formula, case, functional, remark, result
amorphous In-Ga-Zn-O (In:Ga:Zn = 1:1:4), "O atom (bonded to 1 Ga and 2 Zn; 3.97 Å from the defect) at an O vacancy (charge 0; the missing O was bonded to 4 Zn; nearest metals Zn at 1.5 Å, Zn at 1.8 Å, Zn at 1.9 Å, Zn at 2.8 Å and Zn at 3.3 Å)", LAK on r²SCAN geometries, such values missed their lab check; a learned potential made the glass, NQCC C_Q for ¹⁷O 3.89 MHz
amorphous InGaZnO4 generated with a cooling rate of 3 K/ps, "O atom (bonded to 2 In and 1 Zn; 3.11 Å from the defect) at interstitial H (charge -1; as a hydroxyl; nearest metals Ga at 2.4 Å, In at 2.5 Å, Zn at 2.6 Å, In at 2.6 Å and Ga at 3.5 Å)", LAK on r²SCAN geometries, "such values missed their lab check; a learned potential made the glass; metals trap two of the electrons, and in HSE06 such forms are almost never as stable as charge +1; includes a lasting rearrangement of the glass", NQCC C_Q for ¹⁷O 2.74 MHz
amorphous In-Ga-Zn oxide (In:Ga:Zn = 5:1:3), "O atom (bonded to 3 In and 1 Zn; 2.77 Å from the defect) (the 2nd highest in coupling of 3 such) at interstitial H (charge -1; as H on metal; nearest metals In at 2.0 Å, In at 2.0 Å, Zn at 2.4 Å, Zn at 2.8 Å and In at 3.6 Å)", r²SCAN, such values missed their lab check; a learned potential made the glass; usually not the lowest form at this charge, NQCC C_Q for ¹⁷O 2.49 MHz; asymmetry parameter of the nuclear quadrupole interaction 0.72
non-crystalline In-Zn oxide of metal composition In:Zn = 1:2, "O atom (bonded to 1 In and 3 Zn; 3.02 Å from the defect) at an O vacancy (charge +2; the missing O was bonded to 1 In and 3 Zn; nearest metals Zn at 2.0 Å, Zn at 2.2 Å, In at 2.4 Å, Zn at 2.7 Å and Zn at 3.3 Å)", r²SCAN, such values missed their lab check; a learned potential made the glass; includes a lasting rearrangement of the glass, NQCC C_Q for ¹⁷O 4.86 MHz; asymmetry parameter of the nuclear quadrupole interaction 0.41
amorphous In-Zn oxide (In:Zn = 1:5), "O atom (bonded to 3 In and 2 Zn; to 2 In and 2 Zn without the defect; 2.45 Å from the defect) at interstitial H (charge -1; as H on metal; nearest metals Zn at 1.7 Å, Zn at 1.9 Å, In at 2.5 Å, Zn at 2.6 Å and Zn at 2.7 Å)", HSE06 on r²SCAN geometries, "such values missed their lab check; a learned potential made the glass; usually not the lowest form at this charge; the sign means little, as η is near 1", NQCC C_Q for ¹⁷O 2.58 MHz
amorphous In-Ga-Zn oxide (In:Ga:Zn = 3:2:1), "O atom (bonded to 1 In, 1 Ga and 1 Zn at 1.85 to 2.16 Å) (the lower in coupling of 2 such), defect-free, quenched sample 1", r²SCAN, such values missed their lab check; a learned potential made the glass, NQCC C_Q for ¹⁷O 5.56 MHz; asymmetry parameter of the nuclear quadrupole interaction 0.41
non-crystalline In-Ga oxide of metal composition In:Ga = 1:2, "O atom (bonded to 2 In and 1 Ga at 1.92 to 2.14 Å), quenched structure 2, no defects", r²SCAN, such values missed their lab check; a learned potential made the glass, NQCC C_Q for ¹⁷O 5.59 MHz; asymmetry parameter of the nuclear quadrupole interaction 0.67
amorphous In-Ga-Zn oxide (In:Ga:Zn = 2:3:1), "O atom (bonded to 3 Ga; 2.87 Å from the defect) at an O vacancy (charge +2; the missing O was bonded to 1 In, 2 Ga and 1 Zn; nearest metals Ga at 1.9 Å, Ga at 2.2 Å, Zn at 2.3 Å, In at 2.7 Å and Ga at 3.0 Å)", LAK on r²SCAN geometries, such values missed their lab check; a learned potential made the glass, NQCC C_Q for ¹⁷O 5.36 MHz
a-Ga2O3, "O atom (bonded to 3 Ga; 2.66 Å from the defect) at an O vacancy holding one H (charge -1; as H on metal; the missing O was bonded to 4 Ga; nearest metals Ga at 1.2 Å, Ga at 1.5 Å, Ga at 3.2 Å, Ga at 3.4 Å and Ga at 3.4 Å)", r²SCAN, "such values missed their lab check; a learned potential made the glass; metals trap two of the electrons, and in HSE06 such forms are almost never as stable as charge +1", NQCC C_Q for ¹⁷O 6.20 MHz; asymmetry parameter of the nuclear quadrupole interaction 0.19